Simulation summary

Crystal & Space group & Case & Method & Maximum PM-phase persistent d-shell moment [Bohr magnetons] & Largest equal-time local magnetic moment of any d shell [Bohr magnetons] \\
\hline
orthorhombic Ga$_2$Ru & Fddd & under biaxial strain of -0.5% in the (001) plane & PBEsol+DMFT & 0.016 & 1.458 \\